DFT results

HSE06-D3(BJ) on r²SCAN+rVV10 geometries predicts that the SnSe$_2$ monolayer supported on a polar α-In$_2$Se$_3$-like Ga$_2$Se$_3$ monolayer (1x1 on 1x1, misfit strain in the polar layer, difference between its polarization states, P toward SnSe$_2$ minus P away) (remark: not checked against measurements) has a change in the electrostatic potential step ΔV (vacuum above minus vacuum below) of 2.549 V.